Calculated properties

## K2F13 [P-1]
r2SCAN results
electrons per atom (filled shells, K 3p): 6.0
band centre from the valence band top (filled shells, K 3p): -9.79 eV
electrons per atom (filled shells, F 2p): 5.1
band centre from the valence band top (filled shells, F 2p): -2.94 eV

## Tb [R$\bar{3}$m, no. 166]
r2SCAN results
elastic constant (C11): 78.3 GPa
elastic constant (C12): 24.2 GPa
elastic constant (C13): 16.3 GPa
elastic constant (C33): 84.0 GPa
elastic constant (C44): 23.6 GPa
elastic constant (C14): 4.6 GPa